DFT results

Ti-Ni compound TiNi5 in Cmmm, orthorhombic
functional: r²SCAN
density: 8.534 g/cm³
mean distance to the nearest neighbour: 2.472 Å
lattice constant a: 3.528 Å
lattice constant b: 10.57 Å
lattice constant c: 3.562 Å
mean distance from the Ni site to its 12 nearest neighbours: 2.500 Å

InAlPSb in R3m, -3.6% biaxial strain in the (0001) plane
functional: PET-MAD-S 1.6 (machine-learned potential)
volume: 25.9 Å³/atom